## ZnIr5NiLi3 (001) [Cm], spin polarization neglected
GGA-PBEsol results
γ_surf: 1.73 J m-2

## AlGe8As (10-14) [R3m]
r2SCAN+rVV10 results
remark: may be polar
γ_surf: 1.23 J m-2

## Sn2PtO6 (100) [P42/mnm]
r²SCAN results
γ_surf: 1.66 J m-2

## CuPt3O4 [Pmna], (111) surface
r2SCAN+rVV10 results
remark: may be polar
γ_surf: 1.66 J m-2

## Cr2CdTe4 (110) [Fd-3m]
r²SCAN results
remark: may be polar
γ_surf: 0.54 J m-2

## Zn2TiO4 [P4122], (100) surface
r²SCAN results
γ_surf: 1.27 J m-2

## CdNaBS3 (11-1) [Cc]
r2SCAN+rVV10 results
γ_surf: 0.56 J m-2

## PtAsSe [P213], (100) surface
r2SCAN+rVV10 results
γ_surf: 0.61 J m-2